Calculated properties

A C atom (in C5H8O2; bonded to 2 C and O) of reacted acetylacetone (enol) (turned into C6H11O2 (with CH3 from the slab, on Si)) on α-cristobalite SiO2(101) surface with 4.9 Si-CH3 groups per nm² (coverage 0.61 per nm²) was studied in r²SCAN+rVV10 (remark: other products may be lower), where its shortest C-C bond distance equals 1.34 Å, its longest C–C bond length equals 1.48 Å, its d_C-O equals 1.36 Å and its perpendicular height above the outermost heavy atom of the adsorbate-free substrate equals 1.0 Å.